Simulation summary

[DFT (PBEsol)] ZrWTe8 in P422, (100) surface, 13.0 Å film: mean nearest-neighbour distance = 2.837 angstrom, vertical distance between the film's topmost and bottommost nuclei = 10.61 angstrom, shortest interatomic contact = 2.800 angstrom